{"formula": "TlMnH2Cl8", "sg": "C2/m", "xc": "r²SCAN+U+rVV10", "nearest neighbours (H–Cl) [Å]": 1.36, "nearest neighbours (Mn–Cl) [Å]": 2.27, "nearest neighbours (Tl–Cl) [Å]": 2.55}
{"formula": "BSe₅Y₆", "sg": "C2/m", "xc": "r2SCAN", "field gradient Vzz (B) [×10²¹ V/m²]": -0.03}
{"formula": "orthorhombic gallium iron oxide", "xc": "r²SCAN+U", "mean Bader charge (Fe) [e]": 1.93, "mean Bader charge (Ga) [e]": 1.97, "mean Bader charge (O) [e]": -1.30}
{"formula": "AlKLi₄O₄", "sg": "P2₁/c", "xc": "r2SCAN", "elastic constant (C11) [GPa]": 154, "elastic constant (C12) [GPa]": 38.1, "elastic constant (C13) [GPa]": 41.4, "elastic constant (C22) [GPa]": 79.9, "elastic constant (C23) [GPa]": 53.8, "elastic constant (C33) [GPa]": 136}
{"formula": "Fe3Ni2", "sg": "Immm", "xc": "r2SCAN", "interband ε2 (3 eV)": 16, "interband ε2 (5 eV)": 5.6}
{"formula": "Hg₂O₇PV", "sg": "Cm", "xc": "r²SCAN shifted to the HSE06 gap", "refractive index at 589 nm (at 27° from a)": 2.02, "refractive index at 589 nm (along b)": 2.15, "refractive index at 589 nm (at 40° from c)": 2.16}
{"formula": "Ag₁₄AuTe", "sg": "Amm2", "xc": "r2SCAN", "electrons per atom (filled shells, Te 5p)": 4.5, "band centre from the Fermi level (filled shells, Te 5p) [eV]": -4.50}
{"formula": "NbO₆ScSr₂", "sg": "C2/m", "xc": "r²SCAN shifted to the HSE06 gap", "refractive index at 589 nm (along b)": 2.10, "refractive index at 589 nm (perpendicular to the bc plane)": 2.11, "refractive index at 589 nm (along c)": 2.12}
{"formula": "V5Mn4Fe", "sg": "P4/mmm", "xc": "r2SCAN", "site moments (Fe) [μB]": 2.62}
{"formula": "AtCa₂NiO₆", "sg": "P2₁/c", "xc": "r²SCAN+U", "mean Bader basin volume (Ca) [Å³]": 11.6, "mean Bader basin volume (Ni) [Å³]": 8.7, "mean Bader basin volume (At) [Å³]": 12.8, "mean Bader basin volume (O) [Å³]": 13.4}
{"formula": "Pd5AlSn", "sg": "P4/mmm", "xc": "r2SCAN", "field gradient Vzz (Al) [×10²¹ V/m²]": -0.57, "field gradient's asymmetry (Al)": 0.00, "quadrupole coupling size (Al) [MHz]": 2.02, "highest NQR line (Al) [MHz]": 0.605, "field gradient Vzz (Sn) [×10²¹ V/m²]": -8.98, "field gradient's asymmetry (Sn)": 0.00}
{"formula": "La₃Y₄", "sg": "I4/mmm", "xc": "r2SCAN", "electrons per atom (filled shells, La 5d)": 2.4, "band centre from the Fermi level (filled shells, La 5d) [eV]": -0.95, "electrons per atom (filled shells, La 4f)": 0.1, "band centre from the Fermi level (filled shells, La 4f) [eV]": -0.60, "electrons per atom (filled shells, Y 4d)": 1.9, "band centre from the Fermi level (filled shells, Y 4d) [eV]": -0.88}
{"formula": "CrMoO₄", "sg": "Cmmm", "xc": "r²SCAN+U shifted to the HSE06 gap", "refractive index at long wavelengths": 2.60, "electronic permittivity": 6.77, "refractive index at 589 nm": 2.83, "birefringence at long wavelengths": 0.378, "birefringence at 589 nm": 0.560, "onset of direct absorption at 1 per μm [eV]": 1.61}
{"formula": "CuNi₂Sc₆", "sg": "Immm", "xc": "r2SCAN", "formation energy [eV/atom]": -0.26}
{"formula": "PtPu", "sg": "Cmcm", "xc": "r2SCAN", "elastic constant (C44) [GPa]": 38.0, "elastic constant (C55) [GPa]": 41.4, "elastic constant (C66) [GPa]": 21.2}
{"formula": "Cs2TeSe4", "sg": "C2/m", "xc": "r²SCAN+rVV10", "nearest neighbours (Se–Se) [Å]": 2.37, "nearest neighbours (Te–Se) [Å]": 2.84, "nearest neighbours (Cs–Se) [Å]": 3.65}
{"formula": "AsCuGa₂S₂", "sg": "I-4m2", "xc": "HSE06", "calculated least direct gap [eV]": 1.17, "calculated band gap with spin-orbit coupling [eV]": 1.17}
{"formula": "CaCuSi₃Y", "sg": "Fmmm", "xc": "r2SCAN", "field gradient Vzz (Ca) [×10²¹ V/m²]": 0.29, "field gradient's asymmetry (Ca)": 0.96, "quadrupole coupling size (Ca) [MHz]": 0.289, "highest NQR line (Ca) [MHz]": 0.056, "field gradient Vzz (Y) [×10²¹ V/m²]": -1.13, "field gradient's asymmetry (Y)": 0.21}
{"formula": "Ag₃Na₂Zn", "sg": "R-3m", "xc": "r2SCAN", "interband ε2 (3 eV)": 2.0, "interband ε2 (5 eV)": 2.2}
{"formula": "CsMg₄Sb₃", "sg": "P4/mmm", "xc": "r²SCAN+rVV10", "hole mass (in the ab plane) [m_e]": 1.4, "hole mass (along c) [m_e]": 0.56}
{"formula": "ZnVO(SeO3)2", "sg": "P21/c", "xc": "r²SCAN+U", "elastic constant (C44) [GPa]": 14.3, "elastic constant (C55) [GPa]": 37.6, "elastic constant (C66) [GPa]": 19.1, "elastic constant (C15) [GPa]": 33.3, "elastic constant (C25) [GPa]": -3.1, "elastic constant (C35) [GPa]": 17.1}
{"formula": "terbium gallium garnet (Ga₅O₁₂Tb₃)", "expt.": "refractive index = 1.989 (single crystal, at 500 nm, 300 K)", "xc": "r²SCAN shifted to the HSE06 gap", "remark": "4f levels left out", "refractive index at long wavelengths": 1.90, "electronic permittivity": 3.61, "refractive index at 589 nm": 1.93, "Abbe number": 49, "onset of direct absorption at 1 per μm [eV]": 5.26, "calculated onset above band gap [eV]": 0.00}
{"formula": "LiPO2F2", "sg": "C2/c", "xc": "HSE06", "calculated band gap [eV]": 7.85}
{"formula": "C₄H₁₄N₂O₆S₂Zn", "sg": "C2/c", "xc": "r²SCAN+SOC", "valence spin splitting [meV]": 0.00, "valence spin splitting coefficient α [eV Å]": 0.00, "conduction spin splitting [meV]": 0.00, "conduction spin splitting coefficient α [eV Å]": 0.00}
{"formula": "GaLa₅Te₄", "sg": "I4/m", "xc": "r²SCAN+rVV10", "reflectance (450 nm) [%]": 22, "reflectance (550 nm) [%]": 28, "reflectance (633 nm) [%]": 32, "reflectance (650 nm) [%]": 33}
{"formula": "GeN₃Sc₄", "sg": "P6₃/mmc", "xc": "r2SCAN", "shear modulus [GPa]": 120, "Young's modulus [GPa]": 289, "Poisson ratio": 0.20, "density [g/cm³]": 4.59, "hydrostatic bulk modulus [GPa]": 162, "universal anisotropy index": 0.00}
{"formula": "CsCuLu₂S₄", "sg": "Cmcm", "xc": "r2SCAN", "hole mass (along a) [m_e]": 0.82, "hole mass (along c) [m_e]": 2.3, "hole mass (along b) [m_e]": 4.9}
{"formula": "C₁₄H₈O₃", "sg": "C2/c", "xc": "r²SCAN+rVV10", "distance to the next valence band [eV]": 0.00}
{"formula": "AlSnY₂", "sg": "Amm2", "xc": "r2SCAN", "states at the Fermi level per eV per atom of its element (Y 4d)": 0.97, "states at the Fermi level per eV per atom of its element (Al 3p)": 0.31, "states at the Fermi level per eV per atom of its element (Sn 5s)": 0.006, "states at the Fermi level per eV per atom of its element (Sn 5p)": 0.16}
{"formula": "FeNi3", "sg": "Pmmn", "xc": "r2SCAN", "mean interband ε2 from 800 to 2500 nm": 30}
{"formula": "Ge₂HfNi₄Sc₂Si₂", "sg": "Immm", "xc": "r2SCAN", "formation energy [eV/atom]": -0.83}
{"formula": "SbSnTe₃", "sg": "P2₁/m", "case": "Mössbauer hyperfine parameters of 121Sb", "xc": "r²SCAN+rVV10", "isomer shift against InSb (Sb) [mm/s]": -5.62, "quadrupole coupling (Sb) [mm/s]": 0.72, "field gradient Vzz (Sb) [×10²¹ V/m²]": -1.64, "field gradient's asymmetry (Sb)": 0.03}